{"formula": "bare Ru(0001)", "case": "ordered monolayer of the carboxylic acid C13H26O2 (R-COOH → RCOO* + ½ H2, R = dodecyl), 4.54 molecules per nm², 2 per cell", "xc": "BEEF-vdW on rev-vdW-DF2 geometries", "remark": "not checked against measurements", "grafting energy per molecule from the vapour onto the ungrafted surface (favourable when negative) [eV]": -1.78, "substrate workfunction (WF) before SAM deposition [eV]": 5.23}
{"formula": "clean Co(0001) single-crystal surface", "case": "ordered monolayer of the amine C4H11N (R-NH2 → RNH2*, R = butyl), 5.44 molecules per nm², 2 per cell", "xc": "BEEF-vdW on rev-vdW-DF2 geometries", "remark": "not checked against measurements", "grafting energy per molecule from the vapour onto the ungrafted surface (favourable when negative) [eV]": -0.53, "substrate workfunction (WF) before SAM deposition [eV]": 5.14}